DFT results

rutile tin(IV) oxide, Sn-site Al | DFT (r2SCAN) (remark: this charge state isn't settled) | minimum Al–O interatomic distance in charge state +3 1.74 Å | distance of the Al atom from the lattice site, charge +3 0.65 Å